A hydroxyl's O at interstitial H (charge +1) in amorphous InGaZnO4 (cooled at 3 K/ps) was studied in LAK with a full core hole on r²SCAN geometries (remark: such values missed their lab check; a learned potential made the glass; some sites include a lasting rearrangement of the glass), where its O K-edge onset (σ = 0.25 Mb, 1 eV broadening, calibrated to expt. ZnO peak, avg. of 33 sites) equals 533.53 eV, its lowest site-resolved O K-edge NEXAFS onset (33 sites, threshold of 0.25 Mb, spectra broadened by 1 eV and calibrated to the experimental peak of ZnO) equals 532.86 eV, its 33-site maximum of the O K-shell photoabsorption threshold Eth (0.25 Mb crossing, 1 eV smearing, calibrated to the experimental ZnO peak position) equals 534.14 eV, its 1σ width of the distribution of O K-edge absorption onset energies over 33 sites equals 0.35 eV, its mean O K-edge absorption onset over the 3 sites bonded to 2 In (cross-section threshold 0.25 Mb, 1 eV broadening, calibrated to the measured ZnO peak) equals 533.29 eV and its O K-edge XANES onset at 0.25 Mb (mean of the 5 sites with 2 In and 1 Zn nearest neighbours, broadened by 1 eV, energy scale aligned to the measured ZnO peak) equals 533.42 eV. Within r²SCAN with a full core hole, an O atom (neighbours Ga at 1.81 Å (which has 4 O), Ga at 1.92 Å (5 O), In at 2.12 Å (6 O)) in amorphous InGaZnO_x (In/Ga/Zn molar ratio 2/3/1) (defect-free, melt-quenched sample 1, broadened by 1 eV, energy scale aligned to the experimental peak of ZnO) (remark: such values missed their lab check; a learned potential made the glass) is found to have an O K-edge absorption threshold (taken at a cross-section of 0.25 Mb) of 532.50 eV, a centroid energy of the O K-edge absorption spectrum between 528 and 548 eV of 538.73 eV, an energy position of peak 1 of 4 in the O K-edge X-ray absorption near-edge structure of 534.0 eV, an O K-edge absorption peak energy (2nd of 4 peaks) of 537.1 eV, a photon energy at the 3rd of 4 O K-edge absorption maxima of 545.2 eV and an energy of the 4th of 4 peaks in the oxygen K-edge X-ray absorption spectrum of 547.2 eV. Within r²SCAN with half a core hole, an O atom (neighbours In at 2.14 Å (which has 6 O), In at 2.15 Å (7 O), In at 2.19 Å (6 O), In at 2.26 Å (5 O)) in amorphous In-Zn oxide (In:Zn = 5:1) (defect-free, quenched sample 6, 1 eV broadening, energy scale calibrated to ZnO's measured peak) (remark: such values missed their lab check; a learned potential made the glass) is found to have an O K-edge absorption threshold (taken at a cross-section of 0.25 Mb) of 531.63 eV, a centroid energy of the O K-edge absorption spectrum between 528 and 548 eV of 538.37 eV, an energy position of peak 1 of 2 in the O K-edge X-ray absorption near-edge structure of 533.3 eV and an O K-edge absorption peak energy (2nd of 2 peaks) of 538.8 eV. An O atom (of a hydroxyl; neighbours Ga at 1.95 Å (which has 5 O), Ga at 1.99 Å (5 O); H at 0.974 Å; 0.97 Å from the defect) at interstitial H (charge +1; as a hydroxyl; nearest metals Ga at 2.5 Å, Ga at 2.5 Å, Ga at 3.3 Å, Zn at 3.4 Å and Ga at 3.5 Å) in amorphous InGaZnO_x (In/Ga/Zn molar ratio 1/3/2) (1 eV smearing, energy calibration from the experimental ZnO peak position) was studied in r²SCAN with a full core hole (remark: such values missed their lab check; a learned potential made the glass), where its O K-edge absorption threshold (taken at a cross-section of 0.25 Mb) equals 533.90 eV, its centroid energy of the O K-edge absorption spectrum between 528 and 548 eV equals 539.40 eV, its energy position of peak 1 of 2 in the O K-edge X-ray absorption near-edge structure equals 536.2 eV and its O K-edge absorption peak energy (2nd of 2 peaks) equals 544.6 eV. Within r²SCAN with a full core hole, an O atom (neighbours Zn at 1.90 Å (which has 4 O), Zn at 1.90 Å (4 O), In at 2.09 Å (6 O)) in amorphous indium zinc oxide with an atomic In:Zn ratio of 1:5 (defect-free, melt-quenched sample 3, broadened by 1 eV, energy scale aligned to the experimental peak of ZnO) (remark: such values missed their lab check; a learned potential made the glass) is found to have an O K-edge absorption threshold (taken at a cross-section of 0.25 Mb) of 531.52 eV, a centroid energy of the O K-edge absorption spectrum between 528 and 548 eV of 538.43 eV, an energy position of peak 1 of 3 in the O K-edge X-ray absorption near-edge structure of 534.7 eV, an O K-edge absorption peak energy (2nd of 3 peaks) of 536.9 eV and a photon energy at the 3rd of 3 O K-edge absorption maxima of 544.9 eV. Within r²SCAN with half a core hole, an O atom (neighbours Ga at 1.86 Å (which has 4 O), Ga at 1.88 Å (5 O), Ga at 2.20 Å (5 O)) in amorphous indium gallium oxide with an atomic In:Ga ratio of 1:5 (defect-free, melt-quenched sample 8, broadened by 1 eV, energy scale aligned to the experimental peak of ZnO) (remark: such values missed their lab check; a learned potential made the glass) is found to have an O K-edge absorption threshold (taken at a cross-section of 0.25 Mb) of 532.69 eV, a centroid energy of the O K-edge absorption spectrum between 528 and 548 eV of 539.03 eV, an energy position of peak 1 of 3 in the O K-edge X-ray absorption near-edge structure of 535.1 eV, an O K-edge absorption peak energy (2nd of 3 peaks) of 539.2 eV and a photon energy at the 3rd of 3 O K-edge absorption maxima of 544.5 eV. Within LAK with a full core hole on r²SCAN geometries, an O atom (neighbours Zn at 1.95 Å (which has 4 O), Zn at 2.00 Å (5 O), In at 2.20 Å (6 O), In at 2.35 Å (6 O)) in amorphous indium zinc oxide with an atomic In:Zn ratio of 1:1 (defect-free, melt-quenched sample 6, broadened by 1 eV, energy scale aligned to the experimental peak of ZnO) (remark: such values missed their lab check; a learned potential made the glass) is found to have an O K-edge absorption threshold (taken at a cross-section of 0.25 Mb) of 531.54 eV, a centroid energy of the O K-edge absorption spectrum between 528 and 548 eV of 538.38 eV, an energy position of peak 1 of 3 in the O K-edge X-ray absorption near-edge structure of 534.0 eV, an O K-edge absorption peak energy (2nd of 3 peaks) of 540.2 eV and a photon energy at the 3rd of 3 O K-edge absorption maxima of 544.0 eV. Within r²SCAN with half a core hole, an O atom (neighbours In at 2.06 Å (which has 4 O), In at 2.21 Å (5 O), In at 2.21 Å (6 O), In at 2.37 Å (6 O); 2.76 Å from the defect) at an O vacancy (charge +2; the missing O was bonded to 4 In; nearest metals In at 2.2 Å, In at 2.4 Å, In at 2.5 Å, In at 2.5 Å and In at 3.0 Å) in amorphous InGaZnO_x (In/Ga/Zn molar ratio 3/2/1) (1 eV smearing, energy calibration from the experimental ZnO peak position) (remark: such values missed their lab check; a learned potential made the glass) is found to have an O K-edge absorption threshold (taken at a cross-section of 0.25 Mb) of 530.72 eV, a centroid energy of the O K-edge absorption spectrum between 528 and 548 eV of 538.15 eV, an energy position of peak 1 of 3 in the O K-edge X-ray absorption near-edge structure of 533.6 eV, an O K-edge absorption peak energy (2nd of 3 peaks) of 537.6 eV and a photon energy at the 3rd of 3 O K-edge absorption maxima of 544.7 eV. Within r²SCAN with a full core hole, an O atom (neighbours Ga at 1.93 Å (which has 5 O), Zn at 2.08 Å (5 O), In at 2.18 Å (6 O), In at 2.34 Å (6 O)) in amorphous In-Ga-Zn oxide (In:Ga:Zn = 3:1:1) (defect-free, quenched sample 7, 1 eV broadening, energy scale calibrated to ZnO's measured peak) (remark: such values missed their lab check; a learned potential made the glass) is found to have an O K-edge absorption threshold (taken at a cross-section of 0.25 Mb) of 531.77 eV, a centroid energy of the O K-edge absorption spectrum between 528 and 548 eV of 538.72 eV, an energy position of peak 1 of 5 in the O K-edge X-ray absorption near-edge structure of 533.8 eV, an O K-edge absorption peak energy (2nd of 5 peaks) of 536.8 eV, a photon energy at the 3rd of 5 O K-edge absorption maxima of 539.3 eV and an energy of the 4th of 5 peaks in the oxygen K-edge X-ray absorption spectrum of 541.1 eV. Within LAK with a full core hole on r²SCAN geometries, an O atom (neighbours Ga at 1.80 Å (which has 4 O), Ga at 1.82 Å (4 O), Zn at 1.96 Å (4 O)) in amorphous gallium zinc oxide with an atomic Ga:Zn ratio of 1:5 (defect-free, melt-quenched sample 1, broadened by 1 eV, energy scale aligned to the experimental peak of ZnO) (remark: such values missed their lab check; a learned potential made the glass) is found to have an O K-edge absorption threshold (taken at a cross-section of 0.25 Mb) of 532.76 eV, a centroid energy of the O K-edge absorption spectrum between 528 and 548 eV of 538.72 eV, an energy position of peak 1 of 2 in the O K-edge X-ray absorption near-edge structure of 537.5 eV and an O K-edge absorption peak energy (2nd of 2 peaks) of 544.5 eV. Within r²SCAN with a full core hole, an O atom (neighbours Ga at 1.83 Å (which has 4 O), Ga at 1.93 Å (4 O), Ga at 1.97 Å (4 O); 2.11 Å from the defect) at an O vacancy (charge +2; the missing O was bonded to 2 Ga and 1 Zn; nearest metals Ga at 1.8 Å, Zn at 2.5 Å, Ga at 2.6 Å, Ga at 2.7 Å and Ga at 3.4 Å) in amorphous Ga-Zn oxide (Ga:Zn = 1:1) (1 eV broadening, energy scale calibrated to ZnO's measured peak) (remark: such values missed their lab check; a learned potential made the glass; includes a lasting rearrangement of the glass) is found to have an O K-edge absorption threshold (taken at a cross-section of 0.25 Mb) of 533.00 eV, a centroid energy of the O K-edge absorption spectrum between 528 and 548 eV of 538.62 eV, an energy position of peak 1 of 3 in the O K-edge X-ray absorption near-edge structure of 534.6 eV, an O K-edge absorption peak energy (2nd of 3 peaks) of 537.8 eV and a photon energy at the 3rd of 3 O K-edge absorption maxima of 544.8 eV. An O atom (neighbours Ga at 1.89 Å (which has 5 O), Ga at 1.98 Å (5 O), In at 2.12 Å (5 O)) in amorphous indium gallium oxide with an atomic In:Ga ratio of 2:1 (defect-free, melt-quenched sample 6, broadened by 1 eV, energy scale aligned to the experimental peak of ZnO) was studied in r²SCAN with half a core hole (remark: such values missed their lab check; a learned potential made the glass), where its O K-edge absorption threshold (taken at a cross-section of 0.25 Mb) equals 532.39 eV, its centroid energy of the O K-edge absorption spectrum between 528 and 548 eV equals 538.98 eV, its energy position of peak 1 of 2 in the O K-edge X-ray absorption near-edge structure equals 534.2 eV and its O K-edge absorption peak energy (2nd of 2 peaks) equals 538.4 eV.